r²SCAN run on monoclinic AlLaPt (space group P2₁/c) finished: heat of formation = -1.04 eV/atom
r2SCAN+rVV10 run on CsPaSe3 (space group Cmcm) finished: heat of formation = -1.62 eV/atom
r²SCAN run on orthorhombic ordered Cs₀.₇₅Li₀.₂₅Sn (space group Cmc2₁) finished: magnetization M = 0.00 μB/atom
r2SCAN+U run on tetragonal F₂FeI₂Na (space group I4₁22) finished: heat of formation = -1.60 eV/atom
LDA run on hexagonal BNb₆S₃ (space group P6₃22) finished: mass density = 7.30 g/cm^3, density of states at the Fermi level = 0.91 per eV per atom
r2SCAN+D4 run on triclinic Cl₃H₄OP (space group P1) finished: magnetization M = 0.00 μB/atom
r²SCAN run on AgVCl6 (space group R-3) finished: magnetization M = 0.00 μB/atom
r2SCAN+U run on orthorhombic O₆SiTi₂ (space group Fdd2) finished: magnetization M = 0.00 μB/atom